First-principles data

formula	space group	case	functional	remark	result
MgLaCu2Ga2	P-3m1	-	MACE-MPA-0 (machine-learned potential)	-	elastic constant C44 30.06 GPa; Poisson's ratio (Hill average) 0.272; longitudinal speed of sound in a polycrystal 4.206 km/s; transverse speed of sound in a polycrystal 2.355 km/s; elastic Debye temperature 290.6 K
Mg4ZrZn5	P4/mmm	(110) face, 6.8 Å film	HSE06	-	calculated band gap 0.00 eV
cubic BaSnO3	Pm-3m	Ru substituting for Sn, 1 in 8	vdW-DF-cx	doubtful: it includes the strain energy of another functional's geometry	substitution energy 2.90 eV
Fe2B	I4/mcm	(100) surface, 10.0 Å film	HSE06	-	magnetic moment 1.69 μB/atom
Ag3Al	C2/c	(001) face, 11.7 Å film	r2SCAN+D3(BJ)	-	surface energy 1.23 J/m2
Zn2Sn2PSb3	C2	-	LDA	-	calculated band gap 0.00 eV
Y8C4Bi	C2/m	neutral Y vacancy (site 4 of 4), 26-atom cell	HSE06	-	density of states within about 0.4 eV of the Fermi level 0.446 states/eV per atom
PtNb2Se6	C2/m	sheet, 2 layers	BEEF-vdW	-	calculated band gap 0.00 eV
Sr2MgBi2	Cmc21	(110) face, 14.1 Å film	HSE06	-	electron affinity 2.41 eV
Sn5BiSb4	I4/mmm	-	r²SCAN	-	volume 29.4 Å³/atom
Ca4LaB3O10	Cm	Cl incorporated on the O sublattice (site 2 of 6), 1 in 20	SCAN+rVV10	-	net spin moment of the cell 1 μB; largest spin moment on one atom 0.235 μB
K4CuAgSbBi	Cm	-	r²SCAN	-	density 4.008 g/cm³; mean distance to the nearest neighbour 3.074 Å; lattice constant a 8.184 Å; lattice constant b 10.59 Å; lattice constant c 6.297 Å; β of the conventional cell 91.81 °
Na2ScO6I	R-3	(11-20) surface, 5.5 Å film	r2SCAN+D3(BJ)	-	electron affinity 3.88 eV
TiPdGe	P-62m	Nb substituting for Pd, 16.7% Nb	GGA-PBEsol	-	density of states within about 0.4 eV of the Fermi level 0.604 states/eV per atom
Ru3Pt4NiAl4	Cm	neutral Pt on the Al site (next to 4 Pt and 3 Ru), 36-atom cell, from the pure elements	HSE06	doubtful: it includes the strain energy of another functional's geometry	formation energy 1.66 eV
WV2O6	P42/mnm	Cd substituting for W, 1 in 4	r²SCAN	doubtful: it includes the strain energy of another functional's geometry	substitution energy 2.79 eV
L12 Ni3Ge	-	Mo incorporated on the Ge sublattice, 1 in 8	r2SCAN+rVV10	-	substitution energy 1.25 eV
V3AlC2	P63/mmc	B substituting for C, 1 in 16	r²SCAN	-	density of states within about 0.4 eV of the Fermi level 0.469 states/eV per atom
BaCuSn	P63/mmc	Au incorporated on the Cu sublattice, 1 in 8	r2SCAN+rVV10	-	density of states within about 0.4 eV of the Fermi level 0.676 states/eV per atom
Nb4SiBi2	I4/mcm	(100) face, 10.5 Å film	r²SCAN	-	surface energy 1.39 J/m2
PrSF	P4/nmm	-	HSEsol	-	magnetic moment 0.67 μB/atom
ordered ZrIn0.5Al0.5	I4/mmm	(100) face, 4.3 Å film	r²SCAN	-	density of states within about 0.2 eV of the Fermi level 1.801 states/eV per atom
ZrNiCuAl	P-6m2	(11-20) face, 8.3 Å film	GGA-PBEsol	-	work function 4.31 eV
ScPdCuSn	F-43m	(110) face, 9.1 Å film	vdW-DF-cx	doubtful: it includes the strain energy of another functional's geometry	surface energy 1.45 J/m2